1. RbSrGa(PO₄)₂ in C222, no. 21: DFT-HSE06 computed band gap 6.0 eV
2. CsB<sub>3</sub>C<sub>2</sub>N<sub>2</sub> (0001) surface in P-6: DFT-r2SCAN surface energy 0.3 J m⁻²
3. Li2MgSiTe3Se in Pc: DFT-HSE06 computed band gap 2.5 eV
4. SrSi7P10 in P1: DFT-r2SCAN ΔE<sub>f</sub> -0.3 eV per atom